Calculations on a H_{C} center in Si4GeC3 in P-43m, cubic (8.33% H doping) with PBEsol yield an average bond length at the dopant site (4 nearest neighbors) of 2.235 Å and a ΔV/V (per-atom volumes) of -0.405 %.
With r2SCAN, we obtain for a Ge_{Sb} center in chalcopyrite-type ZnSnSb2 (substitution level 1/16) an average bond length at the dopant site (4 nearest neighbors) of 2.557 Å and a ΔV/V (per-atom volumes) of -1.509 %.
Calculations on a Co_{Si} center (next to 2 Ge and 2 Si) in Si2CGe in Pmm2, orthorhombic (substitution level 1/16) with PBE yield an average bond length at the dopant site (4 nearest neighbors) of 2.326 Å and a ΔV/V (per-atom volumes) of -6.121 %.
Calculations on a Ge_{P} center in TiPN3 in C2/c, monoclinic (substitution level 1/8) with PBEsol yield an average bond length at the dopant site (4 nearest neighbors) of 1.843 Å.
Calculations on an Ag_{Si} center in low quartz (SiO2) (substitution level 1/9) with PBE yield an average bond length at the dopant site (4 nearest neighbors) of 2.003 Å.
With PBE, we obtain for a Cl_{O} center (4-fold site) in monoclinic ZrO2 in P21/c, monoclinic (substitution level 1/16) an average bond length at the dopant site (4 nearest neighbors) of 2.592 Å and a ΔV/V (per-atom volumes) of 3.836 %.
Calculations on a Bi_{Hf} center in HfNbO4 in P-4m2, tetragonal (substitution level 1/4) with PBEsol yield an average bond length at the dopant site (4 nearest neighbors) of 2.410 Å and a ΔV/V (per-atom volumes) of 9.059 %.
Calculations on a Sn_{In} center (site 1 of 3) in In5As4Sb in I-4m2, tetragonal (20% Sn doping) with PBEsol (remark: doubtful: the k-mesh, or the interpolation on it, may be too coarse) yield an average bond length at the dopant site (4 nearest neighbors) of 2.664 Å.
With r2SCAN, we obtain for a Zn_{Cu} center (site 2 of 2) in famatinite Cu3SbS4 in I-42m, tetragonal (16.7% Zn doping) (remark: doubtful) an average bond length at the dopant site (4 nearest neighbors) of 2.351 Å.